Compound; Symmetry; System; Method; Remark; Result
Al2STe2; Imm2, #44; -; PBEsol; -; "lowest zone-centre optic mode frequency (negative when imaginary) 71.12 1/cm; mean clamped-ion dielectric constant 7.194; mean long-wavelength refractive index 2.682"
Sr2CdO2Br2; C2/m, #12; -; PBEsol; -; me* 0.36 m_e
PbCd3Se2Te2; Cm, #8; -; PET-OMAD-S (machine-learned potential); -; bulk modulus K 31 GPa
La4AsTe3; Cmmm, #65; -; r²SCAN; -; calculated bandgap energy 0.00 eV
RuPd2NiGe2; P-4m2, #115; uniaxially strained by +0.5% along [001]; HSE06; without LO-TO splitting; ω_max(Γ) 283 1/cm
Sc3As2Se; Immm, #71; -; HSE06; -; N(E) within ~0.2 eV of EF 0.245 states/eV per atom
Ca3NP; P63/mmc, #194; -; evGW@r²SCAN; -; calculated bandgap energy 1.43 eV
Fr2AgYBr2Cl4; I4/mmm, #139; -; PET-MAD-S 1.6 (machine-learned potential); without LO-TO splitting; ω_max(Γ) 261 1/cm
GeSi3; P-4m2; at 0.5 GPa; r²SCAN; -; "a 3.877 Å; c 5.476 Å; ρ 3.165 g/cm3; average nearest-neighbor distance 2.365 Å; minimum first-shell distance around Ge 2.389 Å; longest Ge bond length in the first coordination shell 2.389 Å"
fergusonite LuNbO4; C2/c, #15; +2% (001) biaxial strain; PBEsol; -; calculated bandgap energy 3.68 eV
CsIO3; Pmn21, #31; -; r²SCAN; without LO-TO splitting; ω_max(Γ) 797 1/cm
Mn5HgS2Te4; P3m1; -; LDA; not the ground state; total magnetic moment per atom 2.04 μ_B/atom
BaAu2In; R-3m, #166; -; r²SCAN; -; intrinsic resistivity at 300 K 27.1 micro-ohm cm
Ta4AlGe; I422, #97; -; HSE06; -; "N(E) within ~0.4 eV of EF 0.448 states/eV per atom; highest zone-center phonon frequency of the computed cell 431.2 1/cm"
1T-SiTe2; -; uniaxially strained by -1% along [11-20]; BEEF-vdW; -; atomic volume 29.3 Å^3/atom
Ta2PtPd; Cmmm; +1% biaxial strain in the (001) plane; PET-OMat-S (machine-learned potential); -; "ΔE vs. the undeformed cell 5.076 meV atom⁻¹; mean in-plane normal stress in the tension-positive convention 4.868 GPa"